Computed values

| formula | space group | case | functional | remark | electron affinity [eV] |
|---|---|---|---|---|---|
| Cd1 H3 I3 S1 | P1 | free-standing 2D crystal, 2 layers | r²SCAN+D3(BJ) | doubtful | 2.9 |